We ran HSE06 on SrPb2SnTe3S in Pm and found that its a is 7.909 Å, its cell length b is 4.487 Å, its lattice parameter c is 7.925 Å, its crystallographic density Dx is 6.412 g/cm3, its nearest-neighbor distance averaged over all atoms is 3.022 Å and its lattice angle β of the conventional cell is 107.5 °.